Calculated properties

Task: estimate the r²SCAN result for an In atom (neighbours O at 2.04, 2.05, 2.12, 2.22 and 2.30 Å; nearest metal Ga at 2.89 Å; 3.99 Å from the defect) at an O vacancy holding one H (charge 0; as H on metal; the missing O was bonded to 2 In and 1 Ga; nearest metals Ga at 1.8 Å, In at 2.0 Å, In at 3.0 Å, Zn at 3.1 Å and In at 3.8 Å) in amorphous InGaZnO4 of low density (4.75 g/cm³) (remark: not checked against measurements; a learned potential made the glass; this method's Ga and In couplings were 30 to 70% too small in two measured radicals; the isotropic part lacks core polarization; this form is never the stable one in HSE06).
Answer: A_iso(¹¹⁵In) -23.7 MHz, smallest-magnitude principal value of the ¹¹⁵In hyperfine tensor -22.0 MHz, ¹¹⁵In hyperfine coupling tensor principal component (intermediate in magnitude) -24.2 MHz and principal ¹¹⁵In hyperfine coupling constant of greatest magnitude -24.9 MHz